compound; case; method; remark; mean chain tilt from the substrate normal [°]
unfunctionalized RuAl(110); ordered monolayer of the thiol C6H5F9S (R-SH → RS* + ½ H2, R = 1H,1H,2H,2H-perfluorohexyl), 2.28 molecules/nm², 2 per cell; rev-vdW-DF2; "this kind of calculation missed its lab check; r2SCAN+rVV10's magnetism here may be an artefact; such tilts were far too large"; 62.5
pristine (110) surface of rutile TiO₂; ordered monolayer of the carboxylic acid C7HF5O2 (R-COOH → RCOO* + H*, R = pentafluorophenyl, H* on a surface anion), 3.49 molecules/nm², 2 per cell; rev-vdW-DF2; "this kind of calculation missed its lab check; sensitive to the slab's thickness; such tilts were far too large"; 19.5